{"compound": "hexagonal titanium (0001) deposited on orthorhombic dicalcium silicate (010)", "method": "r²SCAN+rVV10", "remark": "this method failed a lab check: work of separation", "separation work [J m⁻²]": 1.58}
{"compound": "rhombohedral antimony telluride (0001) deposited on orthorhombic Ag5SbS4 (110)", "method": "r²SCAN+rVV10", "separation work [J m⁻²]": 0.268, "minimum interfacial distance [Å]": 2.96, "interface dipole potential [eV]": -0.211}
{"compound": "cubic lithium chloride (100) deposited on orthorhombic Rb2PtS2 (001)", "method": "r²SCAN+rVV10", "separation work [J m⁻²]": 0.254, "minimum interfacial distance [Å]": 2.91, "interface dipole potential [eV]": 2.36}
{"compound": "F-43m CuI(110) on Pmc21 AlInN2(100) [wurtzite (11-20)]", "method": "r²SCAN+rVV10", "separation work [J m⁻²]": 0.849, "minimum interfacial distance [Å]": 1.94, "interface dipole potential [eV]": -0.115}
{"compound": "P63/mmc Ti2GaC(0001) on R-3c InF3(10-14), fit 2", "method": "r²SCAN+rVV10", "remark": "this method failed a lab check: work of separation", "separation work [J m⁻²]": 4.88}
{"compound": "tetragonal germanium dioxide (110) deposited on silicon carbide (110) [F-43m]", "method": "r²SCAN+rVV10", "separation work [J m⁻²]": 1.07, "minimum interfacial distance [Å]": 1.75, "interface dipole potential [eV]": 0.714}
{"compound": "trigonal MgO2H2 (0001) deposited on cubic lithium oxide (111)", "method": "r²SCAN+rVV10", "separation work [J m⁻²]": 0.799, "minimum interfacial distance [Å]": 1.65, "interface dipole potential [eV]": -0.668}
{"compound": "orthorhombic yttrium monosilicide (111) deposited on orthorhombic niobium monoboride (111)", "method": "r²SCAN+rVV10", "separation work [J m⁻²]": 3.10, "minimum interfacial distance [Å]": 2.05, "work function difference (YSi minus NbB) [eV]": -0.566}
{"compound": "hexagonal thulium (0001) deposited on cubic magnesium oxide (100)", "method": "r²SCAN+rVV10", "remark": "this method failed a lab check: work of separation", "separation work [J m⁻²]": 1.04}
{"compound": "orthorhombic yttrium orthoaluminate (100) deposited on hafnium oxide (100) [Pca2_1], lattice match 2", "method": "r²SCAN+rVV10", "separation work [J m⁻²]": 2.33, "minimum interfacial distance [Å]": 1.84, "interface dipole potential [eV]": -1.10}
{"compound": "Cmcm CaAg(010) on Fm-3m Cu(111)", "method": "r²SCAN+rVV10", "separation work [J m⁻²]": 2.00, "minimum interfacial distance [Å]": 2.62, "work function difference (CaAg minus Cu) [eV]": -2.04}
{"compound": "rhombohedral alumina (0001) deposited on trigonal titanium disulfide (0001)", "method": "r²SCAN+rVV10", "separation work [J m⁻²]": 0.629, "minimum interfacial distance [Å]": 2.50, "interface dipole potential [eV]": -0.684}
{"compound": "orthorhombic strontium hafnate (001) deposited on tetragonal copper gallium diselenide (110)", "method": "r²SCAN+rVV10", "separation work [J m⁻²]": 1.06, "minimum interfacial distance [Å]": 1.87, "interface dipole potential [eV]": -1.00}
{"compound": "orthorhombic trinickel boride (010) deposited on tetragonal Ba2Nb5O9 (001)", "method": "r²SCAN+rVV10", "separation work [J m⁻²]": 2.25, "minimum interfacial distance [Å]": 1.88, "work function difference (Ni3B minus Ba2Nb5O9) [eV]": 1.23}
{"compound": "cubic lead telluride (100) deposited on cubic magnesium oxide (100)", "method": "r²SCAN+rVV10", "separation work [J m⁻²]": 0.412, "minimum interfacial distance [Å]": 3.22, "interface dipole potential [eV]": 0.446}
{"compound": "cubic cesium fluoride (100) deposited on cubic SnF3 (100)", "method": "r²SCAN+rVV10", "separation work [J m⁻²]": 0.732, "minimum interfacial distance [Å]": 2.17, "interface dipole potential [eV]": -4.28}
{"compound": "Fm-3m RbF(100) on Aem2 Bi2TeO5(100)", "method": "r²SCAN+rVV10", "separation work [J m⁻²]": 0.438, "minimum interfacial distance [Å]": 2.88, "interface dipole potential [eV]": -0.949}
{"compound": "I41md NbAs(101) on F-43m GaSb(110)", "method": "r²SCAN+rVV10", "remark": "this method failed a lab check: work of separation", "separation work [J m⁻²]": 1.63}
{"compound": "nickel (001)/Hf-terminated strontium hafnate (101) (orthorhombic perovskite type) interface", "method": "r²SCAN+rVV10", "remark": "this method failed a lab check: a work of adhesion's change between two substrates", "ideal work of separation (W_sep) [J m⁻²]": 2.12, "metal–substrate work of adhesion W_a (not exceeding 2σ_metal) [J m⁻²]": 2.12, "equilibrium wetting angle θ_eq [deg]": 106}
{"compound": "P63/mmc Cr2AlC(10-10) on F-43m LiZnP(110)", "method": "r²SCAN+rVV10", "remark": "this method failed a lab check: work of separation", "separation work [J m⁻²]": 1.50}
{"compound": "tetragonal barium molybdate (001) deposited on cubic cadmium sulfide (100)", "method": "r²SCAN+rVV10", "separation work [J m⁻²]": 0.757, "minimum interfacial distance [Å]": 2.41, "interface dipole potential [eV]": -0.554}
{"compound": "hexagonal BaAg5 (11-21) deposited on cubic hafnium dodecaboride (100)", "method": "r²SCAN+rVV10", "separation work [J m⁻²]": 1.99, "minimum interfacial distance [Å]": 2.29, "work function difference (BaAg5 minus HfB12) [eV]": -1.44}
{"compound": "rhombohedral barium hexafluorogermanate (10-10) deposited on hafnium oxide (010) [Pbca]", "method": "r²SCAN+rVV10", "separation work [J m⁻²]": 0.927, "minimum interfacial distance [Å]": 2.20, "interface dipole potential [eV]": -0.504}
{"compound": "hexagonal palladium monotelluride (10-10) deposited on cubic barium zirconate (110)", "method": "r²SCAN+rVV10", "remark": "this method failed a lab check: work of separation", "separation work [J m⁻²]": 0.606}